Computed values

Within r2SCAN+rVV10, CuBe2GaTe4 [I-42m, tetragonal] is found to have a mean on-site interatomic force constant (IFC) for Cu of 83 N/m, a mean on-site interatomic force constant (IFC) for Be of 94 N/m, a mean on-site interatomic force constant (IFC) for Ga of 141 N/m and a mean on-site interatomic force constant (IFC) for Te of 142 N/m.

Within r2SCAN meta-GGA, YMg2Ni9 [R-3m, rhombohedral] is found to have a mean on-site interatomic force constant (IFC) for Y of 117 N/m, a mean on-site interatomic force constant (IFC) for Mg of 81 N/m and a mean on-site interatomic force constant (IFC) for Ni of 147 N/m.

Within r2SCAN meta-GGA, Pr2Ti2O5S2 [I4/mmm] is found to have a mean on-site interatomic force constant (IFC) for Pr of 202 N/m, a mean on-site interatomic force constant (IFC) for Ti of 318 N/m, a mean on-site interatomic force constant (IFC) for O of 173 N/m and a mean on-site interatomic force constant (IFC) for S of 127 N/m.

Within r2SCAN+rVV10, Ba2GeP2 [P2_1/c, monoclinic] is found to have a mean on-site interatomic force constant (IFC) for Ba of 68 N/m, a mean on-site interatomic force constant (IFC) for Ge of 166 N/m and a mean on-site interatomic force constant (IFC) for P of 99 N/m.

NaFeF3 [Cmcm] was studied in r2SCAN+U, where its mean on-site interatomic force constant (IFC) for Na equals 49 N/m, its mean on-site interatomic force constant (IFC) for Fe equals 198 N/m and its mean on-site interatomic force constant (IFC) for F equals 90 N/m.

K2Te2O5 [P2_1/c, monoclinic] was studied in r2SCAN meta-GGA, where its mean on-site interatomic force constant (IFC) for K equals 42 N/m, its mean on-site interatomic force constant (IFC) for Te equals 471 N/m and its mean on-site interatomic force constant (IFC) for O equals 190 N/m.

lepidocrocite (FeO(OH)) [Cmc2_1, orthorhombic] was studied in r2SCAN+U+rVV10, where its mean on-site interatomic force constant (IFC) for Fe equals 255 N/m, its mean on-site interatomic force constant (IFC) for O equals 275 N/m and its mean on-site interatomic force constant (IFC) for H equals 212 N/m.

Ag4TeSe5 [I4/m, tetragonal] was studied in r2SCAN meta-GGA, where its mean on-site interatomic force constant (IFC) for Ag equals 55 N/m, its mean on-site interatomic force constant (IFC) for Te equals 110 N/m and its mean on-site interatomic force constant (IFC) for Se equals 59 N/m.

Within r2SCAN meta-GGA, BiFeSe [Pbca] is found to have a mean on-site interatomic force constant (IFC) for Bi of 78 N/m, a mean on-site interatomic force constant (IFC) for Fe of 90 N/m and a mean on-site interatomic force constant (IFC) for Se of 95 N/m.

Rb2Cu(H2P2O7)2·2H2O [P-1, triclinic] was studied in r2SCAN meta-GGA, where its mean on-site interatomic force constant (IFC) for Rb equals 30 N/m, its mean on-site interatomic force constant (IFC) for Cu equals 197 N/m, its mean on-site interatomic force constant (IFC) for H equals 225 N/m, its mean on-site interatomic force constant (IFC) for P equals 1039 N/m and its mean on-site interatomic force constant (IFC) for O equals 413 N/m.

Within r2SCAN+rVV10, AgMg2GaSe4 [I-42m, tetragonal] is found to have a mean on-site interatomic force constant (IFC) for Ag of 48 N/m, a mean on-site interatomic force constant (IFC) for Mg of 100 N/m, a mean on-site interatomic force constant (IFC) for Ga of 161 N/m and a mean on-site interatomic force constant (IFC) for Se of 127 N/m.

Within r2SCAN meta-GGA, Hf4Co7Ge6 [Im-3m, cubic] is found to have a mean on-site interatomic force constant (IFC) for Hf of 168 N/m, a mean on-site interatomic force constant (IFC) for Co of 167 N/m and a mean on-site interatomic force constant (IFC) for Ge of 200 N/m.

Within r2SCAN meta-GGA, HfFeRhAl [F-43m, cubic] is found to have a mean on-site interatomic force constant (IFC) for Hf of 249 N/m, a mean on-site interatomic force constant (IFC) for Fe of 165 N/m, a mean on-site interatomic force constant (IFC) for Rh of 214 N/m and a mean on-site interatomic force constant (IFC) for Al of 138 N/m.

Within r2SCAN+rVV10, Sc4Bi3Te [Cmmm, orthorhombic] is found to have a mean on-site interatomic force constant (IFC) for Sc of 82 N/m, a mean on-site interatomic force constant (IFC) for Bi of 118 N/m and a mean on-site interatomic force constant (IFC) for Te of 96 N/m.

SrZn2P2 [P-3m1, trigonal] was studied in r2SCAN meta-GGA, where its mean on-site interatomic force constant (IFC) for Sr equals 86 N/m, its mean on-site interatomic force constant (IFC) for Zn equals 79 N/m and its mean on-site interatomic force constant (IFC) for P equals 133 N/m.

Within r2SCAN meta-GGA, ZrTi2Ga4 [I4/mmm, tetragonal] is found to have a mean on-site interatomic force constant (IFC) for Zr of 122 N/m, a mean on-site interatomic force constant (IFC) for Ti of 167 N/m and a mean on-site interatomic force constant (IFC) for Ga of 125 N/m.

CrB-type YGe was studied in r2SCAN meta-GGA, where its mean on-site interatomic force constant (IFC) for Y equals 121 N/m and its mean on-site interatomic force constant (IFC) for Ge equals 102 N/m.

Within r2SCAN meta-GGA, MnSc2S4 [Fd-3m, cubic] is found to have a mean on-site interatomic force constant (IFC) for Mn of 102 N/m, a mean on-site interatomic force constant (IFC) for Sc of 136 N/m and a mean on-site interatomic force constant (IFC) for S of 120 N/m.

Within r2SCAN meta-GGA, weberite-type Nd3NbO7 [Pnma, orthorhombic] is found to have a mean on-site interatomic force constant (IFC) for Nd of 208 N/m, a mean on-site interatomic force constant (IFC) for Nb of 469 N/m and a mean on-site interatomic force constant (IFC) for O of 174 N/m.

Within r2SCAN meta-GGA, D024 HfPt3 is found to have a mean on-site interatomic force constant (IFC) for Hf of 166 N/m and a mean on-site interatomic force constant (IFC) for Pt of 180 N/m.

NiCoP4O12 [C2/c, monoclinic] was studied in r2SCAN+U, where its mean on-site interatomic force constant (IFC) for Ni equals 205 N/m, its mean on-site interatomic force constant (IFC) for Co equals 161 N/m, its mean on-site interatomic force constant (IFC) for P equals 1036 N/m and its mean on-site interatomic force constant (IFC) for O equals 399 N/m.

Within r2SCAN meta-GGA, Ba6Y2W3O18 [R-3m] is found to have a mean on-site interatomic force constant (IFC) for Ba of 90 N/m, a mean on-site interatomic force constant (IFC) for Y of 268 N/m, a mean on-site interatomic force constant (IFC) for W of 638 N/m and a mean on-site interatomic force constant (IFC) for O of 190 N/m.

MgNi2Sn [Fm-3m] was studied in r2SCAN meta-GGA, where its mean on-site interatomic force constant (IFC) for Mg equals 110 N/m, its mean on-site interatomic force constant (IFC) for Ni equals 71 N/m and its mean on-site interatomic force constant (IFC) for Sn equals 155 N/m.

La3AlS6 [Cmc2_1, orthorhombic] was studied in r2SCAN+rVV10, where its mean on-site interatomic force constant (IFC) for La equals 126 N/m, its mean on-site interatomic force constant (IFC) for Al equals 199 N/m and its mean on-site interatomic force constant (IFC) for S equals 110 N/m.